Calculated properties

Compound  Space group  Case  Theory  Remark  Result
Ti substituting for Si close to the interface of SiO2 with the polar 4H-SiC surfaces  -  site bound to 4 C in 4H-SiC, 1.3 Å from interface 2, where its (000-1) carbon face meets SiO2  HSE06  one site in one model; its depth differs with its charge; this method missed its lab check  isotropic part of the 47Ti hyperfine tensor at the atom with the largest spin, charge state -3 25.3 MHz
non-crystalline Ga-Zn oxide of metal composition Ga:Zn = 5:1  -  Ga atom (neighbours O at 1.80, 1.83, 1.85 and 1.86 Å; nearest metal Ga at 3.12 Å; 4.22 Å from the defect) at an O vacancy holding one H (charge 0; as H on metal; the missing O was bonded to 3 Ga and 1 Zn; nearest metals Ga at 1.6 Å, Ga at 1.9 Å, Ga at 2.0 Å, Zn at 2.6 Å and Ga at 3.5 Å)  HSE06 on r2SCAN geometries  a learned potential made the glass; this form is never the stable one in HSE06  site-projected s spin magnetisation (PAW sphere) 0.005 electrons; atomic p spin population (PAW sphere) 0.004 electrons; d spin density integrated over the atom's PAW sphere 0.001 electrons
interstitial H near the interface of amorphous Al2O3 on ZnO(11-20)  -  0.8 Å into the ZnO layer from interface 1, coordination 1 O (q = +1) and 2 Zn (q = -1)  r2SCAN  one site in one model; a metastable level in HSE06; the same calculation in HSE06 missed its lab check  thermodynamic charge transition level ε(0/-1) referenced to the ZnO valence band maximum 0.46 eV
amorphous multicomponent oxide with In, Ga and Zn cations in a mole ratio of 2:1:2  -  O atom (bonded to 1 In, 1 Ga and 2 Zn at 1.83 to 2.32 Å), quenched sample no. 7, free of defects  r2SCAN with semicore states  such values missed their lab check; a learned potential made the glass  ¹⁷O quadrupolar coupling constant C_Q -3.84 MHz
non-crystalline In-Ga oxide of metal composition In:Ga = 2:1  -  In atom (with a share of the trapped electrons; neighbours O at 2.14, 2.20, 2.20 and 2.25 Å; nearest metal In at 3.13 Å; 1.84 Å from the defect) at an O vacancy (charge 0; the missing O was bonded to 4 In; nearest metals In at 1.8 Å, In at 1.9 Å, In at 2.4 Å, In at 2.5 Å and Ga at 3.5 Å)  HSE06 ΔSCF on r2SCAN geometries  not checked against measurements; a learned potential made the glass  In 3d binding energy relative to the average for indium in the defect-free film -0.50 eV
reaction AlH2(N(CH3)3)* → AlH(N(CH3)3)* + H* on Al/Cu-terminated θ-CuAl2(101)  -  -  harmonic transition-state theory on r2SCAN+rVV10//rev-vdW-DF2  the same calculation in rev-vdW-DF2 missed its lab check on barriers  log10 k_fwd (s⁻¹) at 200 °C 12.4; log10 k_fwd (s⁻¹) at 300 °C 12.6; log10 k_fwd (s⁻¹) at 400 °C 12.7; log10 k_b (s⁻¹ per site, unit coverages) at 300 °C 9.1
SiHN(CH2CH(CH3)(O))(CH3)2* → SiN(CH2CH(CH3)(O))(CH3)2* + H* on the Ni(111) surface  -  -  r2SCAN+rVV10//rev-vdW-DF2  the same calculation in rev-vdW-DF2 missed its lab check  forward barrier E_a,fwd, referenced to the adsorbed reactant 0.26 eV
Cr adatom on Re(0001)  -  -  transition-state theory on PBEsol with r2SCAN+rVV10's prefactor  the same calculation in r2SCAN+rVV10 missed its lab check on barriers; functionals disagree on its spin  adatom hop rate per path along the easy diffusion direction at 25 °C 3.8e+09 s⁻¹; adatom hop rate per path along the easy diffusion direction at 100 °C 1.3e+10 s⁻¹; adatom hop rate per path along the easy diffusion direction at 250 °C 5.4e+10 s⁻¹
4H-SiC  P63mc  Cl on C's site next to Ga on Si's site, 4H polytype, charge -2, on the C site with 4 Si at 1.88 to 1.90 Å and the Si site with 4 C at 1.88 to 1.89 Å, atom: Cl with 3 Si at 2.13 to 2.60 Å and 1 Ga at 2.30 Å, part of the defect  r2SCAN  -  ground-state Bader charge of Cl -0.82 e
non-crystalline Ga-Zn oxide of metal composition Ga:Zn = 1:2  -  Ga atom (bonded to 4 O; 3.73 Å from the defect) at an O vacancy holding one H (charge +1; as H on metal; the missing O was bonded to 1 Ga and 2 Zn; nearest metals Ga at 1.8 Å, Zn at 1.9 Å, Zn at 2.6 Å, Zn at 3.4 Å and Ga at 3.4 Å)  LAK on r2SCAN geometries  such values missed their lab check; a learned potential made the glass; the sign means little, as η is near 1  ⁷¹Ga quadrupolar coupling constant C_Q -10.1 MHz
two-Si-backed N dangling-bond trap near Si3N4 on polar-face Al0.25Ga0.75N  -  a-Si3N4/Al0.25Ga0.75N(000-1) N-face, interface 2, 1.8 Å into the a-Si3N4  HISS  one site in one model; shallow levels aren't counted  preferred charge state in the p-type limit (Fermi level at the Al0.25Ga0.75N VBM) 0.00 e; thermodynamically stable charge state at E_F = E_CBM in Al0.25Ga0.75N -1 e
conversion of adsorbed HCOOH to adsorbed CHOH plus adsorbed oxygen on Ru(0001) covered beforehand by 1.3 DMBD per nm²  -  1.59 nm² cell, dmbd: 2,3-dimethylbutadiene  rev-vdW-DF2  -  length of the breaking O-C bond in the transition state 1.78 Å; modulus of the imaginary harmonic frequency of the transition structure on a rigid slab 286 cm⁻¹; net adsorbate charge at the transition state from Bader analysis -0.71 e; ZPE correction to the forward barrier -0.03 eV